cluster of 3 Pd atoms on TiN(111) where the next N layer is replaced in full by NH, lowest-lying isomer found, unreacted with the support by r²SCAN+rVV10 (remark: this method missed its lab check; an idealized termination) → energy gain per atom on clustering of isolated adatoms (positive if clustering is favourable) 0.64 eV, detachment energy of one atom to an isolated adatom 1.39 eV, average energy per atom needed to remove all atoms of the cluster from the surface to vacuum as free atoms 2.14 eV
Cu_2 cluster on OH/H-terminated Si(100)-(2×1) (one OH and one H per dimer, all OH on the same side of the dimer row), lowest-lying isomer found, unreacted with the support by PBEsol (remark: the same calculation in r2SCAN+rVV10 missed its lab check; an atom lies within the surface; includes the cost of raising sunken adatoms to the surface) → energy gain per atom on clustering of isolated adatoms (positive if clustering is favourable) 0.06 eV, detachment energy of one atom to an isolated adatom 0.12 eV